## CH3CHCH3 adsorbed on Si/Ti-terminated C54-TiSi2(131) (axes a < b < c)
rev-vdW-DF2 results
minimum adsorbate–surface C–Ti distance: 2.56 Å
minimum adsorbate–surface C–Si distance: 1.97 Å
intra-adsorbate C–C bond length: 1.53 Å